Simulation summary

| formula | system | functional | remark | barrier to diffuse 10 Å from its lowest-energy site [eV] |
|---|---|---|---|---|
| an extra Rh atom in amorphous Nb2O5 | charge 0, mean over cells | r²SCAN+rVV10 on r²SCAN geometries | not checked against measurements; a learned potential made the glass | 1.30 |
| extra Ag atom in amorphous phosphosilicate with eight Si per P | q = +1, cell-to-cell mean | PBEsol on r²SCAN geometries | not checked against measurements; the glass is a bond-switching model | 1.00 |
| interstitial Y in amorphous Zr2Al2O7 | q = +3, cell-to-cell mean | DD-PBE0 on r²SCAN geometries | not checked against measurements; a learned potential made the glass; a lower path may be missing | 4.36 |
| interstitial La in amorphous La2Si2O7 | q = +3, cell-to-cell mean | HSE06 on r²SCAN geometries | not checked against measurements; a learned potential made the glass | 4.17 |
| one extra Co atom in carbon-doped silicon oxide (SiCOH) with a 1:3 methyl-to-Si ratio | q = +1, cell-to-cell mean | PBEsol on r²SCAN geometries | not checked against measurements; the glass is a bond-switching model | 0.75 |
| interstitial Ni in amorphous Y2O3 | q = +1, cell-to-cell mean | HSE06 on r²SCAN geometries | not checked against measurements; a learned potential made the glass; a lower path may be missing | 2.42 |
| an extra Ag atom in amorphous Ta2O5 | charge +1, mean over cells | DD-PBE0 on r²SCAN geometries | not checked against measurements; a learned potential made the glass; a lower path may be missing | 1.45 |
| interstitial Ir in amorphous Zr2Al2O7 | q = 0, cell-to-cell mean | PBEsol on r²SCAN geometries | not checked against measurements; a learned potential made the glass | 2.14 |
| an extra Ge atom in amorphous ZrO2 | charge +4, mean over cells | PBEsol on r²SCAN geometries | not checked against measurements; a learned potential made the glass; a lower path may be missing; a saddle is unconfirmed | 3.79 |
| an extra Ni atom in fluorosilicate glass (SiOF) with 7% F | charge 0, mean over cells | HSE06 on r²SCAN geometries | not checked against measurements; the glass is a bond-switching model; an electronic state is unsure | 1.12 |
| an extra Ir atom in amorphous Na2Si2O5 | charge 0, mean over cells | r²SCAN+rVV10 on r²SCAN geometries | not checked against measurements; a learned potential made the glass | 2.64 |
| an extra Mn atom in organosilicate glass (SiCOH) with CH2 as a quarter of its bridges | charge 0, mean over cells | r²SCAN+rVV10 on r²SCAN geometries | not checked against measurements; the glass is a bond-switching model; a lower path may be missing | 2.27 |